Relaxed structures from a DFT study of these cases:
- cleavage on the (110) plane of RuTi (Pm-3m)
- the (110) surface of RuTi (Pm-3m); cut between atomic planes 2.17 Å apart, with Ru and Ti outermost on both sides

They can include metastable forms, forms that only their symmetry keeps from distorting, and reference structures, such as a clean host or a free molecule. Many lattices were held, and may come from another functional. Learned potentials proposed many of the starting structures, and made any amorphous part.

A slab (8 Ru and 8 Ti atoms), relaxed in r2SCAN with the first 4 atoms held:
16
Lattice="3.0662 0 0 0 4.3363 0 0 0 27.7" pbc="T T F"
Ru 0 0 12.754
Ti 1.533 2.168 12.754
Ti 1.533 0 14.922
Ru 0 2.168 14.922
Ti 1.528 0 6.243
Ru 3.061 2.172 6.395
Ru 3.062 0.001 8.431
Ti 1.529 2.169 8.39
Ti 1.531 0.001 10.582
Ru 3.064 2.169 10.599
Ti 1.535 2.167 17.095
Ru 0.002 4.336 17.078
Ru 0.003 2.167 19.246
Ti 1.537 4.335 19.287
Ru 0.005 4.333 21.281
Ti 1.538 2.168 21.434
